* B1 Cr1 W1 (space group Pnma), neutral tungsten monovacancy, 24 atoms per supercell: HSE06 electronic DOS in a window of about ±0.4 eV centered on the Fermi energy 0.372 states/eV per atom
* Ba3 Nb1 O9 Ti2 (space group P-3m1), neutral titanium monovacancy, 30 atoms per supercell: PBEsol electronic DOS in a window of about ±0.4 eV centered on the Fermi energy 0.615 states/eV per atom
* B3 Nb2 Zr2 (space group C2/m): r2SCAN electronic DOS in a window of about ±0.4 eV centered on the Fermi energy 0.379 states/eV per atom, VRH shear modulus G 104.0 GPa, Young's modulus (Voigt–Reuss–Hill average) 257.5 GPa, Hill-averaged Poisson ratio 0.237, polycrystalline P-wave velocity 6.896 km s⁻¹, polycrystalline transverse sound velocity 4.046 km s⁻¹
* C1 Ge1 Si2 (space group Cm), neutral silicon monovacancy (site 8 of 8), 48 atoms per supercell: PBEsol electronic DOS in a window of about ±0.4 eV centered on the Fermi energy 0.202 states/eV per atom
* Al6 Cu3 Ni2 Pt1 (space group P4mm), neutral antisite nickel on the copper sublattice (next to 8 Al, 5 Cu and 1 Ni), 48 atoms per supercell: HISS electronic DOS in a window of about ±0.4 eV centered on the Fermi energy 0.185 states/eV per atom
* anti-CdI2-type Ti2O (space group P-3m1), B substituting for O, 1 in 9: vdW-DF3-opt1 electronic DOS in a window of about ±0.4 eV centered on the Fermi energy 0.566 states/eV per atom
* Al4 Ga1 Ir1 (space group Fddd), ruthenium on the iridium site, site fraction 1/4: r2SCAN electronic DOS in a window of about ±0.4 eV centered on the Fermi energy 0.322 states/eV per atom
* Al3 Cu1 Ni2 (space group P21/m), neutral nickel monovacancy (site 1 of 2), 24 atoms per supercell: WC electronic DOS in a window of about ±0.4 eV centered on the Fermi energy 0.300 states/eV per atom
* Ba2AgZn3Sb4 (space group P-4m2), Sn substituting for Sb (site 1 of 3), 25% Sn: PBEsol electronic DOS in a window of about ±0.4 eV centered on the Fermi energy 0.237 states/eV per atom
* Zr4MoIn3 (space group P4/mmm), neutral Zr-on-Mo antisite, 32-atom cell: LDA electronic DOS in a window of about ±0.4 eV centered on the Fermi energy 0.720 states/eV per atom
* Al1 Mn3 Nb2 (space group P63/mmc), tantalum on the niobium site, site fraction 1/12: HSE06 (remark: doubtful: the cell isn't fully relaxed) electronic DOS in a window of about ±0.4 eV centered on the Fermi energy 0.573 states/eV per atom, near-EF spin polarization 9.01 %, cell spin magnetic moment 51.59 μ_B, maximum local spin moment 3.928 μ_B
* Ga4 In1 La2 Pt3 (space group P-4m2): BEEF-vdW electronic DOS in a window of about ±0.4 eV centered on the Fermi energy 0.582 states/eV per atom
* Mg3Y3AgCuZn (space group P3), Sn substituting for Zn, 1 in 6: HSE03 electronic DOS in a window of about ±0.4 eV centered on the Fermi energy 0.700 states/eV per atom
* Pt3Ir2Co (space group Cmmm): LDA electronic DOS in a window of about ±0.4 eV centered on the Fermi energy 1.463 states/eV per atom, near-EF spin polarization -8.40 %, maximum local spin moment 1.734 μ_B
* Cu1 La3 Pd8 (space group Cm), neutral lanthanum monovacancy (next to 1 Cu, 3 La and 12 Pd), 36 atoms per supercell: r2SCAN-L electronic DOS in a window of about ±0.4 eV centered on the Fermi energy 0.465 states/eV per atom
* Al3 Ir1 (space group P63/mmc), mercury on the aluminum site (3-fold site), with 16.7% mercury: HLE17 electronic DOS in a window of about ±0.4 eV centered on the Fermi energy 0.212 states/eV per atom
* Hf3AuN (space group Pm-3m), neutral Au-on-Hf antisite, 40-atom cell: HSE06 electronic DOS in a window of about ±0.4 eV centered on the Fermi energy 0.368 states/eV per atom
* Ca2AuGa (space group P4/mmm): revTPSS electronic DOS in a window of about ±0.4 eV centered on the Fermi energy 0.565 states/eV per atom
* 4Hc-TaSe2, bismuth on the tantalum site (site 1 of 2), site fraction 1/12: r2SCAN+rVV10 electronic DOS in a window of about ±0.4 eV centered on the Fermi energy 0.601 states/eV per atom
* ordered Mg0.625Zn0.375 (space group P63/mcm), neutral helium interstitial, 32 atoms per supercell: HSE12 electronic DOS in a window of about ±0.4 eV centered on the Fermi energy 0.268 states/eV per atom
* B1 La1 Pt2 (space group P3212), strontium on the lanthanum site, site fraction 1/9: r2SCAN+SOC electronic DOS in a window of about ±0.4 eV centered on the Fermi energy 0.273 states/eV per atom
* Co4 Ge4 Sc1 Sn2 (space group I-42m): PBEsol electronic DOS in a window of about ±0.4 eV centered on the Fermi energy 0.543 states/eV per atom, VRH shear modulus G 63.48 GPa, Young's modulus (Voigt–Reuss–Hill average) 165.2 GPa, C11 250.8 GPa, C12 63.97 GPa, C13 96.35 GPa
* Al1 In2 Sc3 (space group P4/mmm): rVV10 electronic DOS in a window of about ±0.4 eV centered on the Fermi energy 0.849 states/eV per atom
* A15 Nb3Si (space group Pm-3n), bismuth on the silicon site, with 6.25% bismuth: MS-B86bl electronic DOS in a window of about ±0.4 eV centered on the Fermi energy 1.005 states/eV per atom
* TiRh3 (space group Pm-3m), W substituting for Ti, 1 in 8: HSEsol electronic DOS in a window of about ±0.4 eV centered on the Fermi energy 0.477 states/eV per atom
* Al3 B6 Co20 (space group Fm-3m), sulfur on the boron site, site fraction 1/6: r2SCAN electronic DOS in a window of about ±0.4 eV centered on the Fermi energy 0.804 states/eV per atom, near-EF spin polarization -49.18 %, cell spin magnetic moment 22.02 μ_B, maximum local spin moment 1.516 μ_B
* C1 V2 (space group P-3m1), silver on the vanadium site, site fraction 1/18: r2SCAN electronic DOS in a window of about ±0.4 eV centered on the Fermi energy 0.521 states/eV per atom
* Mo3Cr (space group P4/mmm), Nb substituting for Mo (14-fold site), 1 in 24: OFR2 electronic DOS in a window of about ±0.4 eV centered on the Fermi energy 0.681 states/eV per atom
* Al4 Ni3 Pd1 (space group R3): r2SCAN electronic DOS in a window of about ±0.4 eV centered on the Fermi energy 0.345 states/eV per atom, energy of mixing ΔE_mix (reference states: PdAl and NiAl, both in space group P213) 25.43 meV atom⁻¹
* C4 Nb2 Ta1 V1 (space group R-3m): PBEsol electronic DOS in a window of about ±0.4 eV centered on the Fermi energy 0.407 states/eV per atom
* rock-salt NbC (space group Fm-3m): LDA electronic DOS in a window of about ±0.4 eV centered on the Fermi energy 0.357 states/eV per atom
* MAX-phase V2GaC, bismuth on the gallium site, site fraction 1/8: HSE06 electronic DOS in a window of about ±0.4 eV centered on the Fermi energy 0.413 states/eV per atom